Calculated properties

1. Fe7Ni2, (0001) film, about 7 Å thick ({111} on the underlying cubic axes): hybrid DFT (HSE06) calculated band gap 0.00 eV